When AsH3 precursor or reactant on an unpassivated cubic TaN (100) surface, distorted (coverage 0.65 per nm², reacted: split into AsH2 (on Ta) and H (on Ta), 1 As-H bond opened) is calculated with r2SCAN+rVV10 (remark: this method missed its lab check; the thin slab distorts; the surface is metastable, as it has a lower form; other products may be lower), the reaction energy for chemisorption from the gas, with reaction at the surface (negative = exothermic) is -2.25 eV.
We ran r2SCAN+rVV10 on the reaction Si-N + HF → Si-F + H-N of one molecule with one Si-N bond in amorphous silicon nitride with excess silicon and 13 at.% incorporated H (SiN:H, simulated as Si52N56H16) (at one 1.75 Å bond picked as typical, with the attacked Si bonded to 4 N, and the leaving N to 3 Si at angles of 118° and 127° to the bond) (remark: barely checked against measurements; the glass is a bond-switching model; probably about 0.2 eV too low, to judge by coupled cluster on molecules; the attacked bond doesn't fully break; a higher saddle may lie on the way) and found that its reaction barrier measured from the free molecule and the empty glass is 1.01 eV and its ETS − E(lowest state of the molecule beside the bond) is 1.63 eV.
We ran r2SCAN meta-GGA on an In atom (bonded to 6 O; 3.92 Å from the defect) at interstitial H (charge -1; as H on metal; nearest metals Zn at 1.7 Å, In at 1.9 Å, In at 2.9 Å, Zn at 3.1 Å and In at 3.5 Å) in a-In–Ga–Zn–O with cation ratio In:Ga:Zn = 5:1:3 (remark: not checked against measurements; a learned potential made the glass; usually not the lowest form at this charge; includes a lasting rearrangement of the glass; without the cell's charged background, about 0.2 eV higher per unit of positive charge; with the core hole its sign may differ) and found that its initial-state In 1s core-level binding energy shift relative to the In average in the defect-free film is -0.18 eV and its In 1s BE shift (initial state only, same atom, defective minus pristine) is -0.44 eV.
We ran r2SCAN+rVV10 on the band of the O-H stretch of hydrogen-bonded OH bonded to Si (2 modes per cell) at the reacting site before the step Hf-O-H* + SiCl4 → Hf-O-SiCl3* + HCl (earlier: HfCl4 binds at O-H and loses Cl as HCl, then H2O replaces the grafted group's Cl with OH, releasing HCl (three times)) on alpha-cristobalite SiO2 (101) surface carrying 4.9 × 10¹⁴ single silanols/cm² (1.6 nm² cell) (remark: not checked against measurements) and found that its infrared band strength per cell for out-of-plane polarisation is 440 km/mol.
When an intermediate of the gas-phase ligand exchange Ru(Me-amd)2(CO)2 + Si2H6 → RuH(Me-amd)(CO)2 + CH3NC(CH3)N(CH3)SiH2SiH3 (singlet, with both the old and the new bonds; Me-amd: N,N'-dimethylacetamidinate) is calculated with ωB97X-D3(BJ), the r(Ru–N) of the scissile bond is 2.14 Å, the Ru-N Mayer bond order (bond broken by the reaction) is 0.36, the r(Si–H) of the scissile bond is 1.67 Å, the Si-H Mayer bond order (bond broken by the reaction) is 0.42, the distance between the Ru and H atoms that become bonded in the reaction is 1.67 Å and the Ru-H Mayer bond order (bond formed by the reaction) is 0.50.
We ran optB88-vdW//rev-vdW-DF2 on SiH(CH3)2(ads) → Si(CH3)2(ads) + H(ads) on the Cu(111) surface (remark: not checked against measurements) and found that its reaction energy relative to isolated adsorbed species, without coadsorbate interactions is 0.17 eV.
We ran DFT (PBEsol) on F interstitial at the coincidence-site-lattice interface between B20 CoSi(001) and N-terminated TiN(111) (one solute atom per 1.15 nm², matched at 6:15 surface cells, rotated by 0°, TiN strained by 1.5% and -2.4%) (remark: the same calculation in r2SCAN missed its lab check; an idealized interface, with no sites tried inside the TiN; the interface was relaxed in a higher electronic state) and found that its Rice-Wang strengthening energy per solute atom (positive = strengthening, negative = embrittling), solute remaining on the TiN surface is -3.88 eV.
We ran transition-state theory on rev-vdW-DF2 with r2SCAN+rVV10's prefactor on a single Ru adatom on monolayer MoS2 (remark: the same calculation in r2SCAN+rVV10 missed its lab check on barriers) and found that its hopping rate per path in the easiest direction at 25 °C is 0.00068 s⁻¹, its hopping rate per path in the easiest direction at 100 °C is 1.1 s⁻¹, its hopping rate per path in the easiest direction at 250 °C is 5000 s⁻¹ and its hopping rate per path in the easiest direction at 400 °C is 530000 s⁻¹.